According to HSE06, zinc on the gallium site near the interface of Al<sub>2</sub>O<sub>3</sub> on cation-terminated In<sub>0.5</sub>Ga<sub>0.5</sub>As(001) (3.4 Å into the In0.5Ga0.5As from interface 1, the upper cation-terminated (001) face of In0.5Ga0.5As against Al2O3) (remark: one site in one model; one charge is only metastable; this method missed its lab check) has a transition level above valence band of In0.5Ga0.5As (+1/-1) of -0.15 eV.
At the harmonic transition-state theory on r²SCAN+rVV10//rev-vdW-DF2 level, the reaction Ta(N(CH3)2)5(NH3)* → Ta(N(CH3)2)5(NH2)* + H* on N-terminated ε-TaN(10-11) (remark: the same calculation in rev-vdW-DF2 missed its lab check on barriers; further bonds break past the saddle) shows a log10 of the forward rate constant in s⁻¹ (200 °C) of 3.8, a log10 of the forward rate constant in s⁻¹ (300 °C) of 5.4, a log10 of the forward rate constant in s⁻¹ (400 °C) of 6.5 and a log10 of the backward rate constant in s⁻¹ (300 °C, per site at unit coverages) of -13.0.
According to transition-state theory on r²SCAN+rVV10, a single Na adatom on Si(100)-(2×1), with one OH and one H on each dimer, and every OH on the same side of the row (remark: this method missed its lab check on barriers; may depend on the cell and k-mesh) has a rate per path of hopping in the second easiest direction (25 °C) of 0.0015 s⁻¹, a rate per path of hopping in the second easiest direction (100 °C) of 1.8 s⁻¹, a rate per path of hopping in the second easiest direction (250 °C) of 5500 s⁻¹ and a rate per path of hopping in the second easiest direction (400 °C) of 480000 s⁻¹.
At the r²SCAN+rVV10//rev-vdW-DF2 level, CC(O)CC(CF<sub>3</sub>)O* dissociating to CCCC(CF<sub>3</sub>)O* + O* on Al/Cu-terminated θ-CuAl<sub>2</sub>(101) (remark: the same calculation in rev-vdW-DF2 missed its lab check; the surface itself rearranges) shows an activation barrier from the adsorbed reactant of 1.15 eV.
According to r2SCAN, Ag<sub>Ti</sub> in tetragonal O<sub>3</sub>SrTi [#140] (net spin 1 μB at charge 0 and 2 μB at charge -1) (remark: one charge is never the lowest (negative U); depends on the cell's size; may include a distortion of the host itself; such barriers missed their lab check, and real ones can be far lower) has a classical capture barrier from the configuration-coordinate curves (electron capture at charge 0) of 0.13 eV, a Marcus capture barrier (electron capture at charge 0) of 0.20 eV, a classical capture barrier from the configuration-coordinate curves (hole capture at charge -1) of 0.02 eV and a Marcus capture barrier (hole capture at charge -1) of 0.02 eV.
At the HSE06 level, the (Mg<sub>Zr</sub>–Mg<sub>Zr</sub>) defect complex in m-O<sub>2</sub>Zr (in its lowest form at each charge) (remark: the pair may not be bound; not checked against measurements) shows a relaxation volume (charge -4, Fermi level at the valence band top) of 2.8 Å³, a relaxation volume (charge -4, Fermi level at the conduction band bottom) of 5.1 Å³, a slope of the formation energy with tensile biaxial strain in the (001) plane (charge -4, Fermi level at the valence band top) of -178 meV/% and a slope of the formation energy with tensile strain under uniaxial stress along [100] (charge -4, Fermi level at the valence band top) of -157 meV/%.
According to HSE06, the (Mg<sub>Si</sub>–Ti<sub>Si</sub>) defect complex in β-N<sub>4</sub>Si<sub>3</sub> (charge -1, spin 1/2, about C1 symmetry, nucleus: Ti with 4 N at 1.77 to 1.91 Å, part of the defect, 4.59 Å from the atom with the most spin) (remark: transition-metal guests' couplings missed their lab check) has a principal ⁴⁷Ti hyperfine value (smallest in size) of 0.03 MHz, a principal ⁴⁷Ti hyperfine value (middle in size) of 0.11 MHz, a principal ⁴⁷Ti hyperfine value (largest in size) of 0.14 MHz and a core-polarization part of the isotropic ⁴⁷Ti hyperfine coupling of -0.05 MHz.
According to harmonic transition-state theory on optB88-vdW//rev-vdW-DF2, WO<sub>2</sub>Cl<sub>2</sub>* dissociation to WO<sub>2</sub>Cl* + Cl* on the (112) face of Si-terminated tetragonal WSi<sub>2</sub> carrying 4.8 CH<sub>3</sub> per nm² (1.24 nm² cell) (remark: the same calculation in rev-vdW-DF2 missed its lab check on clean surfaces' barriers; the surface itself rearranges; the layer rearranges into a higher form than its reference, and a lower one may exist; the barrier may be far too high, as the path may not begin at the reactant's lowest pose; the saddle has no imaginary mode on a rigid slab; may be too fast, as any rise to the separated fragments isn't counted) has a log10 of the forward rate constant in s⁻¹ (200 °C) of 1.7, a log10 of the forward rate constant in s⁻¹ (300 °C) of 3.6 and a log10 of the forward rate constant in s⁻¹ (400 °C) of 5.0.